Computed values

a-SiO$_{2}$ (4.1 OH/nm²), C atom (in a molecule with no bond to the surface; bonded to H and 2 N; C-N 1.33 Å) of intact adsorbed 1,2,4-triazole, surface coverage 0.69 nm⁻² by r2SCAN ΔSCF on r2SCAN+rVV10 geometries (remark: not checked against measurements; one small patch, and a learned potential made the glass; the surface is metastable, as it has a lower form) → core-level C 1s binding-energy shift (relative to C bonded to H and 2 N in gaseous triazole, 1.32 and 1.34 Å from its heavy neighbours) 0.12 eV, initial-state part of the C 1s shift (relative to C bonded to H and 2 N in gaseous triazole, 1.32 and 1.34 Å from its heavy neighbours) 0.93 eV, final-state (screening) part of the C 1s shift (relative to C bonded to H and 2 N in gaseous triazole, 1.32 and 1.34 Å from its heavy neighbours) -0.81 eV